KNaH2S2 (space group Pm), -1.5% biaxial strain in the (001) plane
functional: PBE
lattice strain Δd/d_0 of the (001) planes: 0.671 %

Hg3ZnS2Se2 (space group Cm), on the lattice of Cd3ZnS2Se2
functional: r²SCAN
mean nearest-neighbour distance: 2.468 Å
average of the 4 shortest interatomic distances from the Hg site: 2.594 Å